crystal & symmetry & functional & remark & result & experimental value \\
\hline
BaPbZr2O6 & Pm & MACE-MPA-0 (machine-learned potential) & - & volume 15.4 Å³ per atom & - \\
HgNa₂O₄Si & C222₁, orthorhombic & MACE-MPA-0 (machine-learned potential) & - & shear modulus (Hill average) 19.88 GPa; Young's modulus (Hill average) 53.95 GPa; Poisson's ratio (Hill average) 0.357; longitudinal speed of sound in a polycrystal 4.380 km/s; transverse speed of sound in a polycrystal 2.067 km/s; elastic Debye temperature 280.1 K & - \\
Ag₉InSb₂ & P-6m2, hexagonal & PET-OMAD-S (machine-learned potential) & without LO-TO splitting & highest zone-center phonon frequency 168 cm⁻¹ & - \\
wurtzite GeSi & - & AM05 & - & theoretical band gap 0.31 eV & Si0.5Ge0.5 (alloy, amorphous): optical gap 1.43 eV (film, hydrogenated a-Si,Ge:H, about 50 at.% Ge, magnetron sputtered, Tauc plot) \\